We ran DFT-HSE06 on a Si atom (bonded to 3 C at 1.89 to 1.95 Å and 1 Si at 2.51 Å; 1.5 Å from the defect's centre; 1.1 Å into the 4H-SiC from the interface) at an O vacancy (charge 0; 0.3 Å into the amorphous SiO2 from the interface) in a stack of SiO2/4H-SiC(1-100) stack (remark: one small model of the interface) and found that its ground-state intrinsic atomic orbital charge q_IAO of Si is 0.74 e.
When La on Zr's site in monoclinic ZrO2 [P21/c] (charge +2, spin 3/2, about C1 symmetry, nucleus: Zr with 7 O at 2.01 to 2.35 Å, 7.51 Å from the atom with the most spin) is calculated with PBEsol on HSE06 geometries (remark: a lower, rearranged state exists), the quadrupole interaction constant eQV_zz/h for zirconium-91 is -42.8 MHz and the Voronoi atomic spin population ρ is -0.010 electrons.
When a defect pair of lanthanum incorporated on the aluminum sublattice and lanthanum incorporated on the aluminum sublattice in corundum (Al2O3) (charge -1, spin 1/2, about C1 symmetry, nucleus: O with 4 Al at 1.87 to 2.04 Å, 3.04 Å from the atom with the most spin) is calculated with DFT-HSE06, the p-orbital spin population in the atom's PAW sphere is 0.003 electrons.
We ran DFT-HSE06 on In on Hf's site next to N on O's site in monoclinic HfO2 [P21/c] (charge -1, spin 1/2, on the O site with 3 Hf at a mean 2.08 Å, about C1 symmetry, nucleus: N with 2 Hf at 2.10 to 2.16 Å and 1 In at 2.11 Å, part of the defect and with the most spin) (remark: this charge is never the stable one) and found that its isotropic part of the nitrogen-14 hyperfine tensor is 20.2 MHz, its ¹⁴N dipolar HFCC A_dip (A∥ = A_iso + 2A_dip) is 37.8 MHz, its C_Q(¹⁴N) is 6.09 MHz, its asymmetry parameter η is 0.34, its Voronoi atomic spin population ρ is 0.880 electrons and its s-projected spin magnetization within the atom's PAW sphere is 0.018 electrons.
When beryllium incorporated on the carbon sublattice in 4H-SiC (4H polytype, charge +1, spin 3/2, on the quasi-cubic site of C, about C3v symmetry, nucleus: Si with 3 C at 1.85 Å and 1 Be at 2.11 Å, 2.11 Å from the atom with the most spin) is calculated with r2SCAN on HSE06 geometries (remark: this charge is never the stable one; the isotropic part lacks core polarization), the isotropic HFCC of ²⁹Si is -24.9 MHz and the b(²⁹Si) (A∥ = a + 2b) is -12.8 MHz.
When Re on Ti's site in tetragonal SrTiO3 [I4/mcm] (charge +2, spin 1/2, about C1 symmetry, nucleus: Re with 6 O at 1.84 to 1.96 Å, part of the defect and with the most spin) is calculated with r2SCAN on HSE06 geometries (remark: some of the distortion may be the host's own), the Voronoi atomic spin population ρ is 0.597 electrons.
We ran rev-vdW-DF2 on the reaction Mo(CO)6(g) + 8 SiHCl3(g) → MoSi2(s) + 6 SiCl4(g) + 6 CO(g) + 4 H2(g) (remark: this method missed its lab check, putting depositions too far uphill) and found that its electronic energy of reaction is 3.68 eV, its ΔG at 200 °C with each gas at 1 bar is -0.60 eV, its ΔG at 300 °C with each gas at 1 bar is -1.39 eV and its ΔG at 400 °C with each gas at 1 bar is -2.17 eV.
We ran r2SCAN+rVV10 on a surface Si atom (bonded to 3 Si, and to F of the adsorbate; 2.8 Å below the adsorbate-free surface's top heavy atom) beside reacted ClF3 (split into Cl (on Si) and 3 × F (on Si)) on F/Si(100)-(2×1) (1 ML, one F per dimer atom) (adsorbed at a surface density of 0.85 × 10¹⁴ per cm²) (remark: other products may be lower) and found that its shortest Si–Si bond is 2.32 angstrom, its length of the longest silicon–silicon bond is 2.38 angstrom and its substrate–adsorbate bond distance d(Si–F) is 1.64 angstrom.
We ran r2SCAN ΔSCF on an O atom (bonded to 3 Al at 1.74 to 1.79 Å; 4.7 Å into the amorphous Al2O3 from the electrode's outer plane) in a stack of TaN(001)/a-Al2O3/TaN(001) stack (remark: atoms' shifts narrowly missed their lab check; one small model of the interface; the stack has a lower, rebuilt form; the shift's zero is unsure by a few tenths of an eV) and found that its oxygen 1s binding energy minus its average over the amorphous Al2O3 region 3 to 5.5 Å away from the metal is 0.37 eV.
When the SiH2-Si bond along an edge of a ten-atom silicon cage with H caps, as on Si(100), under aqueous H2O2/NH3 oxidation (3 extra waters included explicitly, relative to the preassociated etchant at 1 M, multistep oxidation path) is calculated with LC-ωPBE-D3(BJ)/SMD//B3LYP-D4 (remark: this method missed its lab check), the Δ‡G at 25 °C (greatest increase from the reactants or any preceding local minimum) is 109.8 kJ mol⁻¹ and the decadic logarithm of the Eyring–Polanyi rate per bond in s⁻¹ at 25 °C with the pre-formed etchant complex at 1 mol dm⁻³ is -6.4.
When wurtzite AlN alloyed with Y at 8.33% of the cation sites ((0001) thin film, -3% epitaxial strain, one Al44Y4N48 SQS supercell, lowest unconstrained path found for ferroelectric switching of 48 f.u.) is calculated with DFT (LDA) (remark: not checked against measurements), the ferroelectric switching barrier is 79.4 meV per formula unit.
We ran B2GP-PLYP-D3(BJ)//ωB97X-D3(BJ) on the gas-phase dissociation ScEt2(OH) → ScEt(OH) + C2H5 (remark: not checked against measurements) and found that its ΔE_diss(0 K) is 2.78 eV.
We ran binary-encounter-Bethe (BEB) theory on Hartree-Fock orbitals with an ωB97M-V threshold on gaseous Ga(tBu)2 (name: bis(tert-butyl)gallium) (remark: this method missed its lab check) and found that its total electron ionization (EI) cross-section maximum is 24.9 Å².
We ran DFT-r2SCAN on vacancy-mediated tin diffusion in vanadium nitride (VN) [P-6m2, hexagonal] (at a N lattice site with a paired N vacancy, rich limits bounded by the pure elements or by spontaneously forming vacancies, no competing compounds included) (remark: this method missed its lab check; a structure wasn't relaxed in its final electronic state; an upper bound; diffusion in real samples may be far faster) and found that its activation energy for diffusion including vacancy formation in the vanadium-rich limit is 4.10 eV and its activation energy for diffusion including vacancy formation in the nitrogen-rich limit is 6.81 eV.
When an S atom (bonded to 2 C, and to Ta of the surface) of intact adsorbed thiophene on bare cubic TaN(100), distorted (coverage 0.65 per nm²) is calculated with RPBE ΔSCF on r2SCAN+rVV10 geometries (remark: not checked against measurements; the thin slab distorts; the surface is metastable, as it has a lower form; the slab is probably too thin, so it may be 0.4 eV off), the core-level S 2p3/2 binding-energy shift (relative to S bonded to 2 C in gaseous thiophene, after adding the adsorbate-free surface's work function) is -3.20 eV.
We ran ωB97M-V/SMD//B3LYP-D4 with no outer waters on the aqueous [MoO(HPO4)(H2O)4] complex (distorted octahedral, singlet, ligand bound by 1 phosphoryl O, protonated at phosphoryl O; ligand, in any protonation state: phosphate) and found that its orbital energy of the HOMO is -7.845 eV, its E(LUMO) (may correspond to a diffuse state) is 0.538 eV, its solvation free energy (continuum model) is -336.5 kJ mol⁻¹ and its molecular dipole moment is 25.97 D.
When Pt on C's site in C [Fd-3m] (in its lowest form at each charge) is calculated with DFT-HSE06 (remark: the spin is unsure), the lowest principal elastic dipole moment at charge 0 (positive sign: defect expands the lattice) is 29.4 eV, the intermediate eigenvalue of the elastic dipole tensor in charge state 0 (positive for lattice expansion) is 30.1 eV and the P_1 in the 0 charge state (elastic dipole principal values ordered P_1 ≥ P_2 ≥ P_3, positive for dilatation of the crystal) is 65.3 eV.
When tungsten atoms randomly occupying iridium lattice sites in Ir [Fm-3m, cubic] (concentration of 5.8 per 100 host sites) is calculated with r2SCAN on PBEsol geometries, the estimated relative weight of Ir states in the Fermi-level PDOS is 96 % and the estimated relative weight of W states in the Fermi-level PDOS is 4 %.
When a defect pair of hafnium incorporated on the aluminum sublattice and zirconium incorporated on the aluminum sublattice in wurtzite AlN (charge -1, spin 1/2, about Cs symmetry, nucleus: N with 3 Al at 1.87 to 1.88 Å, 1 Hf at 2.14 Å and 1 Zr at 2.67 Å, 2.67 Å from the atom with the most spin) is calculated with DFT-HSE06, the isotropic part of the nitrogen-14 hyperfine tensor is 0.88 MHz, the ¹⁴N dipolar HFCC A_dip (A∥ = A_iso + 2A_dip) is 1.64 MHz, the C_Q(¹⁴N) is -1.06 MHz, the asymmetry parameter η is 0.74, the Voronoi atomic spin population ρ is 0.053 electrons and the s-projected spin magnetization within the atom's PAW sphere is 0.001 electrons.
When an In atom (bonded to 5 O; 2.82 Å from the defect) at an O vacancy with one H 3.3 Å away (charge -1; as H on metal; the missing O was bonded to 3 In; the metals nearest to the vacant site are In at 1.4 Å, In at 1.9 Å, In at 2.3 Å, In at 3.1 Å and In at 3.8 Å) in amorphous In2O3 is calculated with DFT-r2SCAN (remark: such values missed their lab check, which had only other elements; a learned potential made the glass; metals trap two of the electrons, and in HSE06 such forms are almost never as stable as charge +1), the C_Q(¹¹⁵In) is 257 MHz and the electric field gradient asymmetry parameter is 0.05.
We ran ωB97M-V/SMD//B3LYP-D4 on the aqueous-phase hydrolysis of the Ga-O linkage by H3O⁺ in the GaCl2(H2O)-OGa(OH)2(H2O) cluster representing Ga2O3 (3 extra explicit H2O, [etchant] = 1 M, hydrolysis pathway) (remark: this method missed its lab check; includes the metal's uptake of water; the metal may hold too few waters; forms with a further bridge, which can be much lower, were left out) and found that its complexation free energy at 25 °C (reactant complex minus separated reactants) is -19.7 kJ mol⁻¹, its Gibbs energy of activation Δ‡G from separated reactants (gallium–oxygen bond cleavage, T = 25 °C) is 7.5 kJ mol⁻¹ and its free energy of the product complex with respect to the isolated reactants at 25 °C is -6.6 kJ mol⁻¹.
We ran ωB97M-V/C-PCM//B3LYP-D4 on the reaction HF + Sn(OH)(OSnOH) → SnF(OH) + Sn(OH)2 in aqueous solution (1 M in pure H2O, no dissociation, no explicit solvent waters) (remark: checked against only a few measurements) and found that its reaction free energy at 25 °C is -39.9 kJ mol⁻¹.
We ran DFT-r2SCAN on an O atom (bonded to 1 In, 1 Ga and 2 Zn; to 1 In and 3 Zn without the defect; 3.34 Å from the defect) at an O vacancy (charge +2; the missing O was bonded to 4 Zn; nearest metals Zn at 2.0 Å, Zn at 2.1 Å, Zn at 2.1 Å, Zn at 2.3 Å and Ga at 3.3 Å) in amorphous In-Ga-Zn oxide (In:Ga:Zn = 5:1:6) (remark: such values missed their lab check; a learned potential made the glass; the sign means little, as η is near 1) and found that its C_Q (e²qQ/h) of ¹⁷O is 2.38 MHz and its electric field gradient asymmetry parameter is 0.92.
When the polar Pca2₁ phase of HfO2 with 6.25 cat.% Y and 3.12 cat.% W (zero stress, single Hf29Y2WO64 SQS, homogeneous polarization switching via Pbcm, O ions crossing the cation planes) is calculated with r2SCAN+rVV10 (remark: this method missed its lab check; real films switch at far lower fields), the intrinsic E_c from the steepest slope of the path (forward) is 17.8 MV/cm and the intrinsic coercive field from max. dE/dP along the path, backward switching is 17.7 MV/cm.